LuAsO4 (P4/nbm) | GGA-PBEsol | ΔE_f: -2.37 eV atom⁻¹